Calculated properties

We ran harmonic transition-state theory on rev-vdW-DF2 on the elementary step *SiI3 → *SiI2 + *I on the Si/Ti-terminated (131) facet of TiSi2 (C54 structure, a < b < c) (remark: this method missed its lab check on barriers; the path may rise further; the barrier may be far too high, as the path may not begin at the reactant's lowest pose; only an estimate, as no saddle converged; further bonds break past the saddle) and found that its log10(kf/s⁻¹) at 200 °C is 8.3, its log10(kf/s⁻¹) at 300 °C is 9.0, its log10(kf/s⁻¹) at 400 °C is 9.5 and its common logarithm of the rate constant of the back reaction in s⁻¹ per site, at 300 °C and unit coverages is 6.0.
When adsorbed TiBr4 + adsorbed H → adsorbed TiBr3 + adsorbed HBr on Al-terminated Al3Ti(110) is calculated with harmonic transition-state theory on RPBE//rev-vdW-DF2 (remark: the program warned about an electronic state; only an estimate, as no saddle converged), the log10 of the forward rate constant in site⁻¹ s⁻¹ at 200 °C and unit coverages is -0.2, the log10 of the forward rate constant in site⁻¹ s⁻¹ at 300 °C and unit coverages is 2.3, the log10 of the forward rate constant in site⁻¹ s⁻¹ at 400 °C and unit coverages is 4.1 and the common logarithm of the rate constant of the back reaction in s⁻¹ per site, at 300 °C and unit coverages is 11.0.
When the reaction Ru(chd)(CO)3* + O* → Ru(chd)(CO)2* + CO2* on Ru(10-11) (chd: 1,3-cyclohexadiene) is calculated with harmonic transition-state theory on RPBE//rev-vdW-DF2 (remark: only an estimate, as no saddle converged), the log10 of the forward rate constant in site⁻¹ s⁻¹ at 200 °C and unit coverages is -4.2, the log10 of the forward rate constant in site⁻¹ s⁻¹ at 300 °C and unit coverages is -1.1, the log10 of the forward rate constant in site⁻¹ s⁻¹ at 400 °C and unit coverages is 1.0 and the common logarithm of the rate constant of the back reaction in s⁻¹ per site, at 300 °C and unit coverages is 4.9.
When the MoCl5* + SiI3* → MoCl4* + SiClI3* step on the (112) surface of tetragonal MoSi2 with Si termination is calculated with harmonic transition-state theory on rev-vdW-DF2 (remark: this method missed its lab check on barriers; close to its periodic image, so may depend on the cell's size; a much lower path may exist; only an estimate, as no saddle converged; further bonds break past the saddle), the log10 of the forward rate constant in site⁻¹ s⁻¹ at 200 °C and unit coverages is -0.5, the log10 of the forward rate constant in site⁻¹ s⁻¹ at 300 °C and unit coverages is 1.7 and the log10 of the forward rate constant in site⁻¹ s⁻¹ at 400 °C and unit coverages is 3.2.
When the reaction Sc(cyclo[CCHCHCHCH])(Me-amd)(Cp)* → Sc(Me-amd)(Cp)* + cyclo[CCHCHCHCH]* on Al/Sc-terminated Al3Sc(111) (Me-amd: N,N'-dimethylacetamidinate) is calculated with harmonic transition-state theory on optB88-vdW//rev-vdW-DF2 (remark: the same calculation in rev-vdW-DF2 missed its lab check on barriers), the log10(kf/s⁻¹) at 200 °C is 6.7, the log10(kf/s⁻¹) at 300 °C is 7.6, the log10(kf/s⁻¹) at 400 °C is 8.3 and the common logarithm of the rate constant of the back reaction in s⁻¹ per site, at 300 °C and unit coverages is 7.9.
We ran harmonic transition-state theory on optB88-vdW//rev-vdW-DF2 on the reaction Rh(acac)3* → Rh(CH3C(O)CHC(CH2)O)(acac)2* + H* on Rh(111) precovered with 1.3 acac per nm² (1.57 nm² cell, acac: acetylacetonate) (remark: the same calculation in rev-vdW-DF2 missed its lab check on clean surfaces' barriers; may be too fast, as any rise to the separated fragments isn't counted) and found that its log10(kf/s⁻¹) at 200 °C is 8.8, its log10(kf/s⁻¹) at 300 °C is 9.5 and its log10(kf/s⁻¹) at 400 °C is 10.0.
When the reaction Ni(iPr-amd)* + H* → Ni* + HiPr-amd* on Al/Ni-terminated NiAl(110) (HiPr-amd: N,N'-diisopropylacetamidine, iPr-amd: N,N'-diisopropylacetamidinate) is calculated with harmonic transition-state theory on r²SCAN+rVV10//rev-vdW-DF2 (remark: the same calculation in rev-vdW-DF2 missed its lab check on barriers; the saddle is only one stage's, and another may be higher; a much lower path may exist; DFT didn't follow the whole path), the log10 of the forward rate constant in site⁻¹ s⁻¹ at 200 °C and unit coverages is -3.9, the log10 of the forward rate constant in site⁻¹ s⁻¹ at 300 °C and unit coverages is -0.9, the log10 of the forward rate constant in site⁻¹ s⁻¹ at 400 °C and unit coverages is 1.2 and the common logarithm of the rate constant of the back reaction in s⁻¹ per site, at 300 °C and unit coverages is 6.2.
When Ta(CH3)2NCl2* + H* → Ta(CH3)NCl2* + CH4* on the N-terminated ε-TaN(10-11) surface is calculated with harmonic transition-state theory on r²SCAN+rVV10//rev-vdW-DF2 (remark: the same calculation in rev-vdW-DF2 missed its lab check on barriers; a lower path, on which other bonds change too, may exist; a much lower path may exist), the log10 of the forward rate constant in site⁻¹ s⁻¹ at 200 °C and unit coverages is -7.1, the log10 of the forward rate constant in site⁻¹ s⁻¹ at 300 °C and unit coverages is -3.5, the log10 of the forward rate constant in site⁻¹ s⁻¹ at 400 °C and unit coverages is -1.0 and the common logarithm of the rate constant of the back reaction in s⁻¹ per site, at 300 °C and unit coverages is -5.9.
When Al(CH3)2* dissociation into Al(CH3)* and CH3* on Mo(110) is calculated with harmonic transition-state theory on r²SCAN+rVV10//rev-vdW-DF2 (remark: the same calculation in rev-vdW-DF2 missed its lab check on barriers; no saddle, as the path falls straight to the products), the log10(kf/s⁻¹) at 200 °C is 13.0, the log10(kf/s⁻¹) at 300 °C is 13.1, the log10(kf/s⁻¹) at 400 °C is 13.1 and the common logarithm of the rate constant of the back reaction in s⁻¹ per site, at 300 °C and unit coverages is 6.5.
We ran harmonic transition-state theory on r²SCAN+rVV10//rev-vdW-DF2 on the surface step CH3N(CH2)CH2O* + O* → CH3N(CH2)CHO* + OH* on the (111) face of copper (remark: the same calculation in rev-vdW-DF2 missed its lab check on barriers) and found that its log10 of the forward rate constant in site⁻¹ s⁻¹ at 200 °C and unit coverages is 7.2, its log10 of the forward rate constant in site⁻¹ s⁻¹ at 300 °C and unit coverages is 8.3, its log10 of the forward rate constant in site⁻¹ s⁻¹ at 400 °C and unit coverages is 9.0 and its common logarithm of the rate constant of the back reaction in s⁻¹ per site, at 300 °C and unit coverages is 0.9.
We ran harmonic transition-state theory on rev-vdW-DF2 on the reaction CHCC* → CH* + C2* on Co(0001) (remark: this method missed its lab check on barriers) and found that its log10(kf/s⁻¹) at 200 °C is 1.6, its log10(kf/s⁻¹) at 300 °C is 3.6, its log10(kf/s⁻¹) at 400 °C is 4.9 and its common logarithm of the rate constant of the back reaction in s⁻¹ per site, at 300 °C and unit coverages is 4.8.
We ran harmonic transition-state theory on optB88-vdW//rev-vdW-DF2 on the reaction CH3CHC* → CH2CHC* + H* on Al-terminated Al3Ta(110) (remark: the same calculation in rev-vdW-DF2 missed its lab check on barriers) and found that its log10(kf/s⁻¹) at 200 °C is 0.7, its log10(kf/s⁻¹) at 300 °C is 2.9, its log10(kf/s⁻¹) at 400 °C is 4.4 and its common logarithm of the rate constant of the back reaction in s⁻¹ per site, at 300 °C and unit coverages is 7.6.
We ran harmonic transition-state theory on RPBE//rev-vdW-DF2 on the splitting of surface-bound RuF into adsorbed ruthenium and fluorine atoms on Al-terminated RuAl(100) (remark: an earlier saddle may be higher) and found that its log10(kf/s⁻¹) at 200 °C is 11.4, its log10(kf/s⁻¹) at 300 °C is 11.5, its log10(kf/s⁻¹) at 400 °C is 11.7 and its common logarithm of the rate constant of the back reaction in s⁻¹ per site, at 300 °C and unit coverages is 5.3.
When N2* dissociation into 2 N* on the Si-terminated (112) surface of tetragonal WSi2 is calculated with harmonic transition-state theory on optB88-vdW//rev-vdW-DF2 (remark: the same calculation in rev-vdW-DF2 missed its lab check on barriers; the surface itself rearranges), the log10(kf/s⁻¹) at 200 °C is -1.5, the log10(kf/s⁻¹) at 300 °C is 0.3, the log10(kf/s⁻¹) at 400 °C is 1.6, the common logarithm of the rate constant of the back reaction in s⁻¹ per site, at 300 °C and unit coverages is -12.0 and the base-10 logarithm of the reactive sticking coefficient at 300 °C is -11.5.
When the reaction NO* → N* + O* on Al-terminated γ-TiAl(110) is calculated with harmonic transition-state theory on r²SCAN+rVV10//rev-vdW-DF2 (remark: the same calculation in rev-vdW-DF2 missed its lab check on barriers; no saddle was found on the path; the slab's lower magnetic state isn't used), the log10(kf/s⁻¹) at 200 °C is 13.0, the log10(kf/s⁻¹) at 300 °C is 13.1, the log10(kf/s⁻¹) at 400 °C is 13.1 and the common logarithm of the rate constant of the back reaction in s⁻¹ per site, at 300 °C and unit coverages is -21.4.
When *CH3NC(CH3)NCH → *CH3NC(CH3)NC + *H over Ni(111) is calculated with harmonic transition-state theory on optB88-vdW//rev-vdW-DF2 (remark: the same calculation in rev-vdW-DF2 missed its lab check on barriers), the log10(kf/s⁻¹) at 200 °C is 9.0, the log10(kf/s⁻¹) at 300 °C is 9.8, the log10(kf/s⁻¹) at 400 °C is 10.3 and the common logarithm of the rate constant of the back reaction in s⁻¹ per site, at 300 °C and unit coverages is 5.7.
When the reaction AlCpCl* → Al(Cp)* + Cl* on Al-terminated θ-CuAl2(001) is calculated with harmonic transition-state theory on optB88-vdW//rev-vdW-DF2 (remark: the same calculation in rev-vdW-DF2 missed its lab check on barriers), the log10(kf/s⁻¹) at 200 °C is 5.7, the log10(kf/s⁻¹) at 300 °C is 6.6, the log10(kf/s⁻¹) at 400 °C is 7.2 and the common logarithm of the rate constant of the back reaction in s⁻¹ per site, at 300 °C and unit coverages is 7.5.
We ran harmonic transition-state theory on RPBE//rev-vdW-DF2 on the dissociation of adsorbed NO into adsorbed N and O on W(110) (remark: the saddle has no imaginary mode on a rigid slab; the saddle is mainly another motion than the bond's breaking) and found that its log10(kf/s⁻¹) at 200 °C is 12.5, its log10(kf/s⁻¹) at 300 °C is 12.5, its log10(kf/s⁻¹) at 400 °C is 12.6 and its common logarithm of the rate constant of the back reaction in s⁻¹ per site, at 300 °C and unit coverages is -16.0.
When the SiHI3* → SiI3* + H* step on the Ni-terminated δ-Ni2Si(100) slab (axes b < a < c) is calculated with harmonic transition-state theory on RPBE//rev-vdW-DF2 (remark: it probably has a faster way to split), the log10(kf/s⁻¹) at 200 °C is 13.0, the log10(kf/s⁻¹) at 300 °C is 13.1, the log10(kf/s⁻¹) at 400 °C is 13.1, the common logarithm of the rate constant of the back reaction in s⁻¹ per site, at 300 °C and unit coverages is 7.6 and the base-10 logarithm of the reactive sticking coefficient at 300 °C is 0.0.
We ran harmonic transition-state theory on RPBE//rev-vdW-DF2 on scission of chemisorbed SiCl3 into adsorbed SiCl2 and adsorbed Cl on CsCl-type RuSi(110) with Ru/Si termination (remark: the saddle is mainly another motion than the bond's breaking) and found that its log10(kf/s⁻¹) at 200 °C is 4.7, its log10(kf/s⁻¹) at 300 °C is 6.1, its log10(kf/s⁻¹) at 400 °C is 7.2 and its common logarithm of the rate constant of the back reaction in s⁻¹ per site, at 300 °C and unit coverages is 9.1.
We ran harmonic transition-state theory on r²SCAN+rVV10//rev-vdW-DF2 on the reaction CH3CH2OH* → CH3CHOH* + H* on Ir(111) precovered with 11.6 F per nm² (1.03 nm² cell) (remark: the same calculation in rev-vdW-DF2 missed its lab check on clean surfaces' barriers) and found that its log10(kf/s⁻¹) at 200 °C is 6.3, its log10(kf/s⁻¹) at 300 °C is 7.5, its log10(kf/s⁻¹) at 400 °C is 8.4 and its common logarithm of the rate constant of the back reaction in s⁻¹ per site, at 300 °C and unit coverages is 5.9.
We ran harmonic transition-state theory on optB88-vdW//rev-vdW-DF2 on the reaction Ta(N(CH3)2)5* + H* → Ta(N(CH3)2)4* + HN(CH3)2* on Si-terminated TaSi2(10-12) (remark: the same calculation in rev-vdW-DF2 missed its lab check on barriers; the saddle is only one stage's, and another may be higher; DFT didn't follow the whole path) and found that its log10 of the forward rate constant in site⁻¹ s⁻¹ at 200 °C and unit coverages is 6.3, its log10 of the forward rate constant in site⁻¹ s⁻¹ at 300 °C and unit coverages is 7.4, its log10 of the forward rate constant in site⁻¹ s⁻¹ at 400 °C and unit coverages is 8.1 and its common logarithm of the rate constant of the back reaction in s⁻¹ per site, at 300 °C and unit coverages is -0.2.
We ran harmonic transition-state theory on RPBE//rev-vdW-DF2 on the reaction SiI2N(CH3)2* → SiIN(CH3)2* + I* on Si-terminated TiSi(210) (axes b < c < a) and found that its log10(kf/s⁻¹) at 200 °C is 11.3, its log10(kf/s⁻¹) at 300 °C is 11.5, its log10(kf/s⁻¹) at 400 °C is 11.6 and its common logarithm of the rate constant of the back reaction in s⁻¹ per site, at 300 °C and unit coverages is 12.0.
When the Langmuir–Hinshelwood reaction between N2H4* and F* giving NH2NH* and HF* on Mo/N-terminated beta-Mo2N(001) is calculated with harmonic transition-state theory on rev-vdW-DF2 (remark: this method missed its lab check on barriers; a lower minimum lies just before the saddle), the log10 of the forward rate constant in site⁻¹ s⁻¹ at 200 °C and unit coverages is 2.5, the log10 of the forward rate constant in site⁻¹ s⁻¹ at 300 °C and unit coverages is 4.3 and the log10 of the forward rate constant in site⁻¹ s⁻¹ at 400 °C and unit coverages is 5.6.